Calculated properties

At the optB88-vdW//r2SCAN+rVV10 level, the reaction [C8H18O3P]* + HfCl4 → Cl* + [C8H18O3P]HfCl3* at a full inhibitor layer of octylphosphonic acid (bound by OctPO3H2 → PC8H18O3* + ½ H2; 5.4 per nm²) on bare Cu(111) surface (1.48 nm² cell) (remark: not checked against measurements) shows a reaction energy from the separated reactants to the adsorbed products of 1.33 eV.
At the HSE06-D3(BJ)//r2SCAN+rVV10 level, the reaction [C5H5N]* + Ru(tmm)(CO)3 → [C5H5N]Ru(tmm)(CO)2* + CO (Ru(tmm)(CO)3 = tricarbonyl(trimethylenemethane)ruthenium) at a full inhibitor layer of pyridine (bound by pyridine → C5H4N* + H*; 2.0 per nm²), less one molecule per cell, on amorphous MoO3 with 4.1 OH per nm² (a model of molybdenum's native oxide) (1.46 nm² cell) (remark: not checked against measurements; a structure isn't fully relaxed; one patch of a glass that a learned potential made) shows an overall reaction energy, separated reactants to separated products of 1.57 eV.
According to rev-vdW-DF2//r2SCAN+rVV10, the reaction Hf(NMe2)4 → HfC8H24N4(H)* (in which the surface's O-H bond parts, with what it took from the surface in brackets; Hf(NMe2)4 = tetrakis(dimethylamido)hafnium) at a full inhibitor layer of benzotriazole (bound by benzotriazole + OH* → C6H4N3* + H2O; 4.2 per nm²) on amorphous HfO2 with 6.7 OH per nm² (1.19 nm² cell) (remark: not checked against measurements; a product has no bond to the surface, and might desorb; includes a rearrangement of the surface; one patch of a glass that a learned potential made; other bonds change too; the inhibitors move aside, over an unknown barrier) has a reaction energy from the separated reactants to the adsorbed products of -0.78 eV.
According to optB88-vdW//r2SCAN+rVV10, the reaction RuO4 → RuO3* + O* at a full inhibitor layer of 2,2,6,6-tetramethyl-3,5-heptanedione (enol) (bound by Hthd → C11H19O2* + ½ H2; 1.7 per nm²), less one molecule per cell, on clean TiN (100) facet (1.78 nm² cell) (remark: not checked against measurements; its electronic state is in doubt; other bonds change too) has a reaction energy from the separated reactants to the adsorbed products of -8.04 eV.
According to optB88-vdW//r2SCAN+rVV10, the reaction Si(NCO)4 → SiC4N4O4* (in which the surface's Si-N bond parts) on amorphous Si3N4 with 4.3 NH2 and 4.3 NH per 100 Å² of surface (1.16 nm² cell) (remark: not checked against measurements; its edge-sharing tetrahedra may be unusually reactive; one patch of a glass that a learned potential made; the reference surface relaxed to a lower form; the slab has a lower form; the surface rearranged as it relaxed) has a reaction energy from the separated reactants to the adsorbed products of -1.91 eV.
At the r2SCAN+rVV10 level, the reaction [C3H3N2]* + Ru(tmm)(CO)3 → [C3H3N2]Ru(tmm)(CO)2* + CO (Ru(tmm)(CO)3 = tricarbonyl(trimethylenemethane)ruthenium) at a full inhibitor layer of imidazole (bound by imidazole → C3H3N2* + ½ H2; 4.4 per nm²) on bare Ru(0001) surface (1.57 nm² cell) (remark: not checked against measurements) shows a reaction energy from the separated reactants to the adsorbed products of 0.20 eV.
According to r2SCAN+rVV10, the reaction C2H5S* → C2H5* + S* at a full inhibitor layer of diethyl disulfide (bound by Et2S2 → 2 C2H5S*; 2.7 per nm²) on bare W(110) surface (1.48 nm² cell) (remark: this method missed its lab check on layers' densities and losses; the products may lie far above their lowest places) has a reaction energy excluding product desorption of -0.80 eV.
According to ωB97M-V//r2SCAN+rVV10, the reaction Mo(CO)6 → Mo(CO)5* + CO at a full inhibitor layer of (dimethylamino)dimethyl(octyl)silane (bound by SiMe2(nOct)(NMe2) + H* → SiC10H23* + C2H7N; 2.8 per nm²) on amorphous SiO2 surface with an OH density of 4.1 nm⁻² (1.45 nm² cell) (remark: not checked against measurements; one patch of a glass that a learned potential made; the slab has a lower form) has a reaction energy from the separated reactants to the adsorbed products of 1.67 eV.
At the rev-vdW-DF2//r2SCAN+rVV10 level, the reaction C10H23Si* + H2 → C10H24Si + H* at a full inhibitor layer of (dimethylamino)dimethyl(octyl)silane (bound by SiMe2(nOct)(NMe2) + H* → SiC10H23* + C2H7N; 2.7 per nm²) on amorphous Al2O3 surface with an OH density of 7.2 nm⁻² (1.11 nm² cell) (remark: r2SCAN+rVV10 missed its lab check on layers' densities and losses; one patch of a glass that a learned potential made; the slab has a lower form) shows a reaction energy from the separated reactants to the adsorbed products of 0.95 eV, an overall reaction energy, separated reactants to separated products of 1.85 eV and an energy required to desorb the gaseous product of 0.90 eV.
At the r2SCAN+rVV10 level, the reaction [C5H14NSi]* + Ta(NtBu)(NMe2)3 → NMe2* + [C5H14NSi]Ta(NtBu)(NMe2)2* (Ta(NtBu)(NMe2)3 = (tert-butylimido)tris(dimethylamido)tantalum) at a full inhibitor layer of (dimethylamino)trimethylsilane (bound by SiMe3(NMe2) → SiC5H14N* + ½ H2; 2.0 per nm²) on bare Mo(110) (1.54 nm² cell) (remark: not checked against measurements) shows a reaction energy from the separated reactants to the adsorbed products of 0.12 eV.
At the HSE06-D3(BJ)//r2SCAN+rVV10 level, the reaction Si3H8 → Si2H5* + SiH3* on clean germanium (100) surface with p(2×2) ordering of buckled dimers (1.28 nm² cell) (remark: not checked against measurements) shows a reaction energy from the separated reactants to the adsorbed products of -2.43 eV.